Simulation summary

Formula  System  Functional  Remark  Result
amorphous In-Ga-Zn oxide (In:Ga:Zn = 1:4:1)  O atom (bonded to 3 Ga at 1.86 to 1.88 Å) (the lower in coupling of 2 such), defect-free, quenched sample 4  HSE06 on r2SCAN geometries  such values missed their lab check; a learned potential made the glass  ¹⁷O QCC (C_Q) 5.06 MHz
sinoite (Si$_{2}$N$_{2}$O)  phosphorus–phosphorus complex (P$_{\mathrm{Si}}$–P$_{\mathrm{Si}}$), charge +1, spin 1/2, about C1 symmetry, nucleus: P with 3 N at 1.66 to 1.67 Å, part of the defect and with the most spin  HSE  this charge is never the stable one; the isotropic part lacks core polarization  ³¹P Fermi contact hyperfine constant 3493 MHz; dipolar ³¹P hyperfine coupling T (A∥ = A$_{iso}$ + 2T) 178 MHz
adsorbed Al(CH$_{3}$) on Al/Ru-terminated RuAl(110)  -  r2SCAN+rVV10//rev-vdW-DF2  the same calculation in rev-vdW-DF2 missed its lab check; the slab's lower magnetic state isn't used  E$_{form}$ (ref. Al(s), CH$_{4}$(g), H$_{2}$(g)) -1.01 eV
In-Ga-O in the amorphous phase (In:Ga at. ratio 2:1)  O atom (neighbours Ga at 1.98 Å (which has 5 O), In at 2.14 Å (5 O), In at 2.18 Å (6 O), In at 2.27 Å (6 O)), quenched sample no. 8, free of defects  r2SCAN ΔSCF  not checked against measurements; a learned potential made the glass  O 1s core-level binding energy shift relative to the O average in the defect-free film -0.18 eV
Ge DB backed by three Ge atoms near the Ge(001)/GeO$_{2}$ interface  1.5 Å into the Ge from interface 2, total charge 0, reaction: Ge• + NH3 → Ge-NH2 + H  RPBE  one path at one site in one model; the bonds that change differ from those named; the released atom ends up bonded, not free; an end point may not be fully relaxed; may include a change elsewhere in the stack; not checked against measurements  activation energy of the reverse reaction 0.90 eV
amorphous Ta2O5 with 4.7 OH per nm²  N atom (in C6H19N3OTa; bonded to 2 C and Ta; one of 3 alike) of the adsorbed product of the step O-Ta(NMe2)4* + H2O → O-Ta(NMe2)3(OH)* + HNMe2 (earlier: Ta(NMe2)5 binds at O-H and loses NMe2 as HNMe2), coverage 0.79 per nm²  r2SCAN+rVV10  one small patch, and a learned potential made the glass; the surface is metastable, as it has a lower form; the product may have lower forms  d(N–C) 1.45 Å; d(N–Ta) 1.99 Å; height h above the top non-H atom of the adsorbate-free slab 2.0 Å
In-Zn-O in the amorphous phase (In:Zn at. ratio 1:1)  In atom (with a share of the trapped electrons; neighbours O at 2.10, 2.13, 2.15 and 2.26 Å; nearest metal In at 2.67 Å; 4.56 Å from the defect) at interstitial H (charge -1; as a hydroxyl; nearest metals In at 2.6 Å, Zn at 2.6 Å, In at 2.6 Å, In at 2.9 Å and Zn at 2.9 Å)  r²SCAN  such values missed their lab check, which had only other elements; a learned potential made the glass; metals trap two of the electrons, and in HSE06 such forms are almost never as stable as charge +1; includes a lasting rearrangement of the glass; the sign means little, as η is near 1  C_Q(¹¹⁵In) 189 MHz; quadrupolar asymmetry 0.84
H-containing Si vacancy near the interface of HfSiO$_{4}$ on (001) Si  3.1 Å deep in Si, interface 1, top HfSiO$_{4}$/Si(001) interface  r²SCAN  one site in one model; includes a wider rearrangement of the stack; the defect moves or rebonds away from this site; not checked against measurements  energy of passivation with H$_{2}$ molecules as the source or sink of atoms (E$_{F}$ midway between the Si VBM and CBM, negative if exothermic) 0.32 eV